gaseous GaMe3, name: trimethylgallium (TMGa)
functional: G0W0@ωB97X-D3(BJ)//ωB97X-D3(BJ)
binding energy of occupied level 1, counted from the highest, with levels of like energy grouped: 9.8 eV